Computed values

Calculations on Ba2PtP2 (C2/m) with r2SCAN+rVV10 yield a nearest neighbours (P–P) of 2.29 Å, a nearest neighbours (Pt–P) of 2.38 Å and a nearest neighbours (Ba–P) of 3.22 Å.